{"compound": "AgBaZn2", "space_group": "Fm-3m, No. 225", "method": "WC", "cell volume per atom [Å3/atom]": 23}
{"compound": "GaMnRh2", "space_group": "Fm-3m, No. 225", "system": "uniaxial ε_[001] = +1.5%, ε_⊥ = 0", "method": "MACE-MPA-0 (machine-learned potential)", "remark": "without LO-TO splitting", "highest phonon wavenumber at q = 0 (without LO–TO splitting) [cm⁻¹]": 202}
{"compound": "Ba2O6TlV", "space_group": "Fm-3m, No. 225", "method": "SCAN", "cell volume per atom [Å3/atom]": 14}
{"compound": "HfNi2TiW2", "space_group": "Imm2, No. 44", "method": "r2SCAN", "remark": "without LO-TO splitting", "highest phonon wavenumber at q = 0 (without LO–TO splitting) [cm⁻¹]": 303}
{"compound": "copper(III) fluoride (CuF3)", "space_group": "P6322, No. 182", "system": "(10-10)-plane biaxial strain: -1%", "method": "PET-MAD-S 1.6 (machine-learned potential)", "lowest zone-center optical phonon frequency (negative if imaginary) [cm⁻¹]": 166.1}
{"compound": "Ga2NTi6", "space_group": "I4/mmm, No. 139", "method": "PBEsol", "ΔE_f [eV/atom]": -0.8}
{"compound": "Ga2MgP4Si", "space_group": "I-42m, No. 121", "method": "PBEsol", "n_∞ (orientational average)": 3.161}
{"compound": "Al2GaInN4", "space_group": "Amm2, No. 38", "method": "PBEsol", "lowest zone-center optical phonon frequency (negative if imaginary) [cm⁻¹]": 110.2, "average lattice thermal conductivity at 300 K [W m-1 K-1]": 78.43, "average κ_L at 300 K (isotopically pure) [W m-1 K-1]": 80.11}